Calculated properties

Calculations on a C atom (bonded to 3 H and Ga, and to Hf of the surface) of intact adsorbed GaMe3 on clean (001) face of HfO₂ in the monoclinic phase (coverage 0.95 per nm²) with HSE06 ΔSCF on r2SCAN+rVV10 geometries (remark: not checked against measurements; the surface is metastable, as it has a lower form) yield a C 1s core-level shift relative to C bonded to 3 H and Ga in gas-phase GaMe3 of -0.57 eV.
Calculations on a C atom (in C12H14Hf; bonded to 3 H and C; one of 2 alike) of the adsorbed product of the step O-Hf(MeCp)2(OMe)* + H → O-Hf(MeCp)2* + MeOH (earlier: Hf(MeCp)2Me(OMe) binds at O-H and loses Me as CH4) on hydroxylated α-cristobalite SiO₂(101) (single silanols, 4.9 OH/nm²) (coverage 0.61 per nm²) with HSE06 ΔSCF on r2SCAN+rVV10 geometries (remark: not checked against measurements; the product may have lower forms) yield a core-level C 1s binding-energy shift (relative to C bonded to 3 H and C in gaseous Hf(MeCp)2Me(OMe)) of -0.28 eV.